Relaxed structures from a DFT study of these cases:
- Ru in place of one Ta atom 0.6 Å below the N-terminated ε-TaN(10-11) surface
- Ru in place of one Ta atom 0.9 Å below the N-terminated ε-TaN(10-11) surface
- Ru in place of one Ta atom 3.3 Å below the N-terminated ε-TaN(10-11) surface
- Ru in place of one Ta atom 3.7 Å below the N-terminated ε-TaN(10-11) surface

They can include metastable forms, forms that only their symmetry keeps from distorting, and reference structures, such as a clean host or a free molecule. Many lattices were held, and may come from another functional. Learned potentials proposed many of the starting structures, and made any amorphous part.

A slab (45 N, 1 Ru and 44 Ta atoms), relaxed in rev-vdW-DF2 with the first 33 atoms held:
90
Lattice="9.488 0 0 -3.4012 8.8574 0 0 0 25.2" pbc="T T F"
N 0.359 2.33 5.5
N 5.551 5.282 5.5
N 1.255 8.235 5.5
Ta 6.535 0.306 6.053
Ta 2.239 3.258 6.053
Ta -2.057 6.211 6.053
Ta 0.359 0.523 6.462
N 7.238 2.316 6.462
Ta 5.551 3.475 6.462
N 2.942 5.268 6.462
Ta 1.254 6.428 6.462
N -1.355 8.221 6.462
Ta 3.671 0.74 6.87
Ta -0.625 3.692 6.87
Ta 4.566 6.645 6.87
N 3.864 2.828 7.423
N -0.433 5.78 7.423
N 4.759 8.732 7.423
N 5.551 0.68 7.949
N 1.254 3.633 7.949
N 6.446 6.585 7.949
Ta 7.431 1.608 8.502
Ta 3.134 4.561 8.502
Ta -1.162 7.513 8.502
N 2.942 0.666 8.91
Ta 1.254 1.825 8.91
N -1.355 3.619 8.91
Ta 6.446 4.778 8.91
N 3.837 6.571 8.91
Ta 2.15 7.73 8.91
Ta 4.566 2.043 9.318
Ta 0.27 4.995 9.318
Ta 5.462 7.948 9.318
N -0.43 1.179 9.877
N 4.763 4.131 9.877
N 0.467 7.084 9.878
N 6.445 1.98 10.406
N 2.149 4.932 10.405
N -2.147 7.886 10.404
Ta 8.326 2.916 10.952
Ta 4.031 5.866 10.952
Ta -0.263 8.82 10.952
Ta 6.446 0.176 11.364
N 3.842 1.97 11.365
Ta 2.157 3.126 11.358
N -0.458 4.923 11.365
Ta -2.143 6.08 11.36
N 4.731 7.88 11.365
Ta 0.275 0.399 11.773
Ta 5.468 3.353 11.78
Ta 1.167 6.299 11.776
N 0.467 2.488 12.319
N 5.661 5.444 12.331
N 1.359 8.388 12.326
N 2.16 0.338 12.847
N 3.04 6.235 12.847
N 7.346 3.295 12.862
Ta 4.04 1.268 13.416
Ta -0.259 4.215 13.416
Ta 4.898 7.185 13.412
N 9.03 0.322 13.809
Ta 7.352 1.479 13.815
N 4.755 3.284 13.826
Ta 3.059 4.427 13.806
N 0.439 6.206 13.818
Ta -1.248 7.376 13.787
Ta 1.165 1.694 14.221
Ta 2.052 7.592 14.236
Ta 6.374 4.681 14.251
N 6.539 6.778 14.68
N 5.66 0.83 14.769
N 1.375 3.783 14.759
N 3.043 1.596 15.278
N -1.218 4.489 15.305
N 3.945 7.498 15.306
Ta 4.949 2.636 15.906
Ta 0.687 5.55 15.893
Ta 5.884 8.509 15.893
Ta 8.194 2.694 16.247
N 5.563 4.6 16.248
Ta 3.892 5.645 16.222
Ta -0.392 8.627 16.241
N 0.44 1.654 16.264
N 1.336 7.548 16.294
Ru -2.077 6.067 16.392
Ta 6.37 0.132 16.575
Ta 2.087 3.051 16.565
N 6.523 2.024 17.129
N 2.234 4.947 17.133
N -2.027 7.987 17.075

A slab (45 N, 1 Ru and 44 Ta atoms), relaxed in rev-vdW-DF2 with the first 33 atoms held:
90
Lattice="9.488 0 0 -3.4012 8.8574 0 0 0 25.2" pbc="T T F"
N 0.359 2.33 5.5
N 5.551 5.282 5.5
N 1.255 8.235 5.5
Ta 6.535 0.306 6.053
Ta 2.239 3.258 6.053
Ta -2.057 6.211 6.053
Ta 0.359 0.523 6.462
N 7.238 2.316 6.462
Ta 5.551 3.475 6.462
N 2.942 5.268 6.462
Ta 1.254 6.428 6.462
N -1.355 8.221 6.462
Ta 3.671 0.74 6.87
Ta -0.625 3.692 6.87
Ta 4.566 6.645 6.87
N 3.864 2.828 7.423
N -0.433 5.78 7.423
N 4.759 8.732 7.423
N 5.551 0.68 7.949
N 1.254 3.633 7.949
N 6.446 6.585 7.949
Ta 7.431 1.608 8.502
Ta 3.134 4.561 8.502
Ta -1.162 7.513 8.502
N 2.942 0.666 8.91
Ta 1.254 1.825 8.91
N -1.355 3.619 8.91
Ta 6.446 4.778 8.91
N 3.837 6.571 8.91
Ta 2.15 7.73 8.91
Ta 4.566 2.043 9.318
Ta 0.27 4.995 9.318
Ta 5.462 7.948 9.318
N -0.427 1.178 9.879
N 4.763 4.131 9.877
N 0.465 7.085 9.877
N 6.447 1.98 10.405
N 2.149 4.932 10.406
N -2.149 7.885 10.405
Ta 4.031 5.868 10.949
Ta 8.331 2.916 10.952
Ta -0.269 8.821 10.953
Ta 6.445 0.176 11.361
N 3.837 1.972 11.373
Ta 2.153 3.129 11.363
N -0.456 4.923 11.367
Ta -2.144 6.077 11.353
N 4.731 7.88 11.365
Ta 0.275 0.398 11.779
Ta 5.466 3.349 11.774
Ta 1.167 6.303 11.771
N 0.471 2.488 12.332
N 5.659 5.44 12.318
N 1.352 8.398 12.327
N 7.348 3.291 12.844
N 3.054 6.238 12.842
N 2.151 0.333 12.866
Ta 4.025 1.274 13.434
Ta -0.263 4.22 13.425
Ta 4.93 7.173 13.411
N 9.038 0.323 13.819
Ta 7.35 1.482 13.804
N 4.738 3.269 13.813
Ta 3.055 4.43 13.812
N 0.451 6.22 13.804
Ta -1.241 7.371 13.809
Ta 6.364 4.645 14.22
Ta 2.079 7.603 14.211
Ta 1.154 1.712 14.252
N 6.55 6.728 14.742
N 5.655 0.835 14.75
N 1.359 3.802 14.775
N 3.046 1.588 15.317
N -1.256 4.578 15.307
N 3.942 7.5 15.286
Ta 4.914 2.645 15.88
Ta 0.677 5.634 15.901
Ta 5.816 8.562 15.901
Ru -0.486 8.395 16.002
Ta 8.118 2.709 16.226
Ta 3.882 5.652 16.225
N 1.368 7.582 16.238
N 0.377 1.719 16.287
N 5.623 4.618 16.268
Ta 6.369 0.115 16.546
Ta 2.097 3.069 16.559
Ta -2.254 6.043 16.579
N 6.454 2.005 17.132
N 2.212 4.981 17.12
N -2.147 7.94 17.053

A slab (45 N, 1 Ru and 44 Ta atoms), relaxed in rev-vdW-DF2 with the first 33 atoms held:
90
Lattice="9.488 0 0 -3.4012 8.8574 0 0 0 25.2" pbc="T T F"
N 0.359 2.33 5.5
N 5.551 5.282 5.5
N 1.255 8.235 5.5
Ta 6.535 0.306 6.053
Ta 2.239 3.258 6.053
Ta -2.057 6.211 6.053
Ta 0.359 0.523 6.462
N 7.238 2.316 6.462
Ta 5.551 3.475 6.462
N 2.942 5.268 6.462
Ta 1.254 6.428 6.462
N -1.355 8.221 6.462
Ta 3.671 0.74 6.87
Ta -0.625 3.692 6.87
Ta 4.566 6.645 6.87
N 3.864 2.828 7.423
N -0.433 5.78 7.423
N 4.759 8.732 7.423
N 5.551 0.68 7.949
N 1.254 3.633 7.949
N 6.446 6.585 7.949
Ta 7.431 1.608 8.502
Ta 3.134 4.561 8.502
Ta -1.162 7.513 8.502
N 2.942 0.666 8.91
Ta 1.254 1.825 8.91
N -1.355 3.619 8.91
Ta 6.446 4.778 8.91
N 3.837 6.571 8.91
Ta 2.15 7.73 8.91
Ta 4.566 2.043 9.318
Ta 0.27 4.995 9.318
Ta 5.462 7.948 9.318
N -0.429 1.178 9.877
N 4.763 4.132 9.877
N 0.465 7.083 9.877
N 6.446 1.979 10.405
N 2.151 4.933 10.407
N -2.147 7.883 10.403
Ta 8.33 2.916 10.949
Ta 4.031 5.87 10.953
Ta -0.268 8.821 10.951
Ta 6.443 0.173 11.36
N 3.838 1.975 11.368
Ta 2.152 3.127 11.361
N -0.455 4.924 11.37
Ta -2.142 6.079 11.357
N 4.73 7.879 11.367
Ta 0.273 0.396 11.773
Ta 5.468 3.352 11.772
Ta 1.17 6.302 11.775
N 0.47 2.484 12.328
N 5.658 5.441 12.32
N 1.352 8.392 12.333
N 7.351 3.286 12.841
N 2.153 0.34 12.85
N 3.057 6.24 12.852
Ta 4.029 1.28 13.421
Ta -0.26 4.209 13.427
Ta 4.942 7.172 13.419
N 9.044 0.312 13.808
Ta 7.361 1.478 13.8
N 4.739 3.275 13.806
Ta 3.048 4.433 13.819
N 0.45 6.212 13.81
Ta -1.231 7.391 13.828
Ta 1.15 1.694 14.25
Ta 6.369 4.649 14.216
Ta 2.078 7.596 14.224
N 5.667 0.834 14.731
N 1.352 3.786 14.779
N 6.559 6.739 14.765
N 3.038 1.616 15.273
N -1.248 4.549 15.3
N 3.948 7.506 15.315
Ta 4.892 2.639 15.873
Ta 0.651 5.626 15.906
Ru -0.316 8.509 15.868
Ta 5.777 8.606 15.981
Ta 8.105 2.701 16.224
Ta 3.853 5.634 16.239
N 0.378 1.688 16.313
N 5.611 4.624 16.271
N 1.396 7.535 16.28
Ta 6.33 0.133 16.536
Ta 2.087 3.057 16.563
Ta -2.312 6.057 16.583
N 6.435 2.03 17.124
N 2.206 4.961 17.129
N 6.218 7.446 17.477

A slab (45 N, 1 Ru and 44 Ta atoms), relaxed in rev-vdW-DF2 with the first 33 atoms held:
90
Lattice="9.488 0 0 -3.4012 8.8574 0 0 0 25.2" pbc="T T F"
N 0.359 2.33 5.5
N 5.551 5.282 5.5
N 1.255 8.235 5.5
Ta 6.535 0.306 6.053
Ta 2.239 3.258 6.053
Ta -2.057 6.211 6.053
Ta 0.359 0.523 6.462
N 7.238 2.316 6.462
Ta 5.551 3.475 6.462
N 2.942 5.268 6.462
Ta 1.254 6.428 6.462
N -1.355 8.221 6.462
Ta 3.671 0.74 6.87
Ta -0.625 3.692 6.87
Ta 4.566 6.645 6.87
N 3.864 2.828 7.423
N -0.433 5.78 7.423
N 4.759 8.732 7.423
N 5.551 0.68 7.949
N 1.254 3.633 7.949
N 6.446 6.585 7.949
Ta 7.431 1.608 8.502
Ta 3.134 4.561 8.502
Ta -1.162 7.513 8.502
N 2.942 0.666 8.91
Ta 1.254 1.825 8.91
N -1.355 3.619 8.91
Ta 6.446 4.778 8.91
N 3.837 6.571 8.91
Ta 2.15 7.73 8.91
Ta 4.566 2.043 9.318
Ta 0.27 4.995 9.318
Ta 5.462 7.948 9.318
N -0.427 1.179 9.881
N 4.761 4.131 9.875
N 0.463 7.085 9.89
N 6.445 1.98 10.404
N 2.15 4.935 10.408
N -2.146 7.883 10.409
Ta 8.325 2.916 10.948
Ta 4.033 5.871 10.945
Ta -0.269 8.826 10.96
Ta 6.454 0.174 11.361
N 3.84 1.971 11.362
Ta 2.155 3.125 11.356
N -0.455 4.925 11.365
Ta -2.143 6.076 11.363
N 4.748 7.879 11.372
Ta 0.28 0.406 11.783
Ta 5.466 3.352 11.768
Ta 1.177 6.302 11.783
N 0.465 2.495 12.317
N 5.653 5.442 12.318
N 1.365 8.397 12.322
N 7.345 3.3 12.845
N 3.055 6.241 12.845
N 2.151 0.311 12.858
Ta 4.031 1.27 13.406
Ta -0.264 4.22 13.427
Ta 4.923 7.182 13.423
Ru -1.305 7.233 13.6
N 9.033 0.324 13.818
Ta 7.35 1.482 13.8
N 4.738 3.266 13.808
Ta 3.058 4.43 13.804
N 0.445 6.213 13.804
Ta 1.162 1.701 14.21
Ta 6.354 4.651 14.225
Ta 2.066 7.611 14.218
N 1.362 3.78 14.744
N 6.544 6.76 14.738
N 5.652 0.846 14.758
N 3.023 1.562 15.265
N -1.253 4.552 15.302
N 3.923 7.506 15.279
Ta 4.938 2.629 15.885
Ta 0.661 5.6 15.861
Ta 5.804 8.573 15.901
Ta 8.169 2.701 16.222
Ta 3.897 5.661 16.222
Ta -0.4 8.621 16.249
N 0.434 1.684 16.275
N 5.627 4.608 16.273
N 1.314 7.589 16.252
Ta 6.395 0.136 16.549
Ta 2.085 3.07 16.549
Ta -2.231 6.061 16.488
N 6.52 2.038 17.113
N 2.226 4.982 17.085
N -2.072 7.964 17.061

A slab (45 N, 1 Ru and 44 Ta atoms), relaxed in rev-vdW-DF2 with the first 33 atoms held:
90
Lattice="9.488 0 0 -3.4012 8.8574 0 0 0 25.2" pbc="T T F"
N 0.359 2.33 5.5
N 5.551 5.282 5.5
N 1.255 8.235 5.5
Ta 6.535 0.306 6.053
Ta 2.239 3.258 6.053
Ta -2.057 6.211 6.053
Ta 0.359 0.523 6.462
N 7.238 2.316 6.462
Ta 5.551 3.475 6.462
N 2.942 5.268 6.462
Ta 1.254 6.428 6.462
N -1.355 8.221 6.462
Ta 3.671 0.74 6.87
Ta -0.625 3.692 6.87
Ta 4.566 6.645 6.87
N 3.864 2.828 7.423
N -0.433 5.78 7.423
N 4.759 8.732 7.423
N 5.551 0.68 7.949
N 1.254 3.633 7.949
N 6.446 6.585 7.949
Ta 7.431 1.608 8.502
Ta 3.134 4.561 8.502
Ta -1.162 7.513 8.502
N 2.942 0.666 8.91
Ta 1.254 1.825 8.91
N -1.355 3.619 8.91
Ta 6.446 4.778 8.91
N 3.837 6.571 8.91
Ta 2.15 7.73 8.91
Ta 4.566 2.043 9.318
Ta 0.27 4.995 9.318
Ta 5.462 7.948 9.318
N -0.434 1.179 9.872
N 4.764 4.131 9.874
N 0.468 7.091 9.885
N 6.442 1.981 10.415
N 2.151 4.917 10.401
N -2.145 7.885 10.408
Ta 4.035 5.857 10.949
Ta 8.325 2.912 10.95
Ta -0.255 8.843 10.989
N 3.838 1.976 11.296
Ta 6.433 0.173 11.357
Ta 2.166 3.106 11.357
N -0.457 4.914 11.365
Ta -2.144 6.069 11.353
N 4.719 7.875 11.364
Ta 0.244 0.399 11.774
Ta 5.417 3.309 11.802
Ta 1.175 6.282 11.778
N 0.476 2.473 12.33
N 5.658 5.431 12.31
N 1.381 8.354 12.33
N 2.066 0.277 12.828
N 7.34 3.275 12.834
N 3.067 6.207 12.85
Ta -0.254 4.201 13.416
Ta 4.94 7.155 13.419
N 9.008 0.323 13.827
Ru 3.857 0.733 13.797
Ta 7.333 1.479 13.817
N 4.784 3.286 13.815
Ta 3.085 4.396 13.808
N 0.457 6.199 13.812
Ta -1.253 7.353 13.791
Ta 1.169 1.654 14.249
Ta 6.371 4.653 14.206
Ta 2.109 7.558 14.23
N 5.674 0.782 14.778
N 1.374 3.754 14.755
N 6.541 6.734 14.772
N -1.245 4.546 15.299
N 3.956 7.467 15.317
N 3.026 1.574 15.534
Ta 4.936 2.623 15.814
Ta 0.659 5.597 15.891
Ta 5.829 8.537 15.903
Ta 8.131 2.697 16.231
Ta 3.886 5.611 16.231
N 0.374 1.685 16.289
N 5.642 4.598 16.268
N 1.356 7.564 16.306
Ta -0.43 8.517 16.264
Ta -2.223 6.01 16.545
Ta 6.39 0.101 16.577
Ta 2.023 3.088 16.574
N 6.467 2.004 17.114
N 2.222 4.986 17.13
N -2.11 7.916 17.145

A slab (45 N, 1 Ru and 44 Ta atoms), relaxed in rev-vdW-DF2 with the first 33 atoms held:
90
Lattice="9.488 0 0 -3.4012 8.8574 0 0 0 25.2" pbc="T T F"
N 0.359 2.33 5.5
N 5.551 5.282 5.5
N 1.255 8.235 5.5
Ta 6.535 0.306 6.053
Ta 2.239 3.258 6.053
Ta -2.057 6.211 6.053
Ta 0.359 0.523 6.462
N 7.238 2.316 6.462
Ta 5.551 3.475 6.462
N 2.942 5.268 6.462
Ta 1.254 6.428 6.462
N -1.355 8.221 6.462
Ta 3.671 0.74 6.87
Ta -0.625 3.692 6.87
Ta 4.566 6.645 6.87
N 3.864 2.828 7.423
N -0.433 5.78 7.423
N 4.759 8.732 7.423
N 5.551 0.68 7.949
N 1.254 3.633 7.949
N 6.446 6.585 7.949
Ta 7.431 1.608 8.502
Ta 3.134 4.561 8.502
Ta -1.162 7.513 8.502
N 2.942 0.666 8.91
Ta 1.254 1.825 8.91
N -1.355 3.619 8.91
Ta 6.446 4.778 8.91
N 3.837 6.571 8.91
Ta 2.15 7.73 8.91
Ta 4.566 2.043 9.318
Ta 0.27 4.995 9.318
Ta 5.462 7.948 9.318
N -0.432 1.176 9.874
N 4.768 4.136 9.872
N 0.463 7.09 9.881
N 6.437 1.976 10.412
N 2.151 4.934 10.394
N -2.142 7.889 10.411
Ta 8.326 2.91 10.95
Ta 4.03 5.865 10.95
Ta -0.256 8.827 10.998
N 3.824 1.999 11.305
Ta 2.145 3.122 11.341
Ta 6.425 0.165 11.363
N -0.462 4.913 11.365
Ta -2.14 6.081 11.354
N 4.717 7.875 11.363
Ta 0.25 0.395 11.783
Ta 5.451 3.356 11.775
Ta 1.171 6.286 11.77
N 0.458 2.473 12.332
N 5.664 5.452 12.313
N 1.364 8.327 12.289
N 7.336 3.284 12.842
N 3.045 6.248 12.845
N 2.102 0.315 12.868
Ru 3.604 1.69 13.368
Ta -0.261 4.201 13.422
Ta 4.911 7.171 13.419
N 8.998 0.315 13.831
Ta 7.326 1.479 13.82
N 4.768 3.357 13.818
Ta 3.061 4.447 13.823
N 0.44 6.215 13.814
Ta -1.252 7.367 13.808
Ta 6.377 4.658 14.211
Ta 2.034 7.648 14.19
Ta 1.105 1.669 14.265
N 5.675 0.807 14.791
N 1.349 3.78 14.779
N 6.539 6.74 14.755
N -1.253 4.553 15.303
N 3.915 7.496 15.295
N 2.988 1.593 15.385
Ta 4.906 2.614 15.809
Ta 0.649 5.601 15.886
Ta 5.818 8.529 15.923
Ta 8.129 2.702 16.236
Ta 3.883 5.658 16.227
N 1.304 7.589 16.249
Ta -0.452 8.579 16.222
N 0.383 1.677 16.314
N 5.616 4.613 16.253
Ta 6.367 0.109 16.558
Ta 2.031 3.097 16.585
Ta -2.236 6.03 16.554
N 6.457 2.013 17.095
N 2.226 4.996 17.122
N -2.096 7.921 17.143
